Calculated properties

With r²SCAN+rVV10, we obtain for Y6P2Te3S (C2/m, no. 12) a stiffness coefficient c11 of 179 GPa, a stiffness coefficient c12 of 24.4 GPa, a stiffness coefficient c13 of 35.4 GPa, a stiffness coefficient c22 of 145 GPa, a stiffness coefficient c23 of 67.6 GPa and a stiffness coefficient c33 of 135 GPa.
With r²SCAN+rVV10, we obtain for RhRuTe6 (P-1, no. 2) an avg. Bader vol. (Rh) of 17.8 Å3, an avg. Bader vol. (Ru) of 17.8 Å3 and an avg. Bader vol. (Te) of 27.6 Å3.
Calculations on C12H10FN3O (P21) with r²SCAN+rVV10 yield a b-axis hole mass mh,b of 2.4 m_e, a hole effective mass mh* at 4° from [001] of 7.9 m_e and an effective mass of holes at 4° to the bc-plane normal of 16 m_e.
Calculations on KPbAcO3 (P2_1/m, no. 11) with r²SCAN+rVV10 yield a calculated electronic band gap of 2.39 eV.
Calculations on K4Np3MoO12 (C2/m, no. 12) with r²SCAN+U yield an energy separation between the spin-up and spin-down valence band maxima of 1.38 eV and an opposite-spin CBM relative to the overall CBM of 0.12 eV.
With r2SCAN, we obtain for Cu3Ag (Cmmm, no. 65) a mean atoms-in-molecules (AIM) charge on Cu of 0.04 e and a mean atoms-in-molecules (AIM) charge on Ag of -0.12 e.
Calculations on Ce5Y2O13 (R3m, no. 160) with r2SCAN yield an electron mass m* in the basal (ab) plane of 7.9 m_e.
Calculations on Pd3Te2Se6 (R-3, no. 148) with r2SCAN yield an Im ε_inter at ħω = 0.5 eV of 50, an Im ε_inter at ħω = 0.75 eV of 23, an Im ε_inter at ħω = 1 eV of 13, an Im ε_inter at ħω = 1.25 eV of 16, an Im ε_inter at ħω = 1.5 eV of 13 and an Im ε_inter at ħω = 2 eV of 14.
Calculations on Gd2BiO2 (I4/mmm, no. 139) with r2SCAN yield a largest sphere-integrated spin magnetic moment of 6.85 μ_B.
Calculations on Mg2Rh5InSi2 (P4/mbm) with r2SCAN yield an Im ε_inter at ħω = 0.5 eV of 49, an Im ε_inter at ħω = 0.75 eV of 43, an Im ε_inter at ħω = 1 eV of 33, an Im ε_inter at ħω = 1.25 eV of 25, an Im ε_inter at ħω = 1.5 eV of 20 and an Im ε_inter at ħω = 2 eV of 16.
Calculations on BaRhSn2Ge (I4mm) with r2SCAN yield a reflectance (λ = 450 nm) of 51 %, a reflectance (λ = 550 nm) of 48 %, a reflectance (λ = 633 nm) of 51 % and a reflectance (λ = 650 nm) of 52 %.
Calculations on Ti(IO3)2F2 (P2_1, no. 4) with r²SCAN+rVV10 yield a 3d-projected electron count per Ti site in the occupied bands of 1.9, an occupied Ti 3d band center relative to the valence band maximum of -3.69 eV, a 5p-projected electron count per I site in the occupied bands of 2.2, an occupied I 5p band center relative to the valence band maximum of -5.01 eV, a 2p-projected electron count per O site in the occupied bands of 4.9 and an occupied O 2p band center relative to the valence band maximum of -2.23 eV.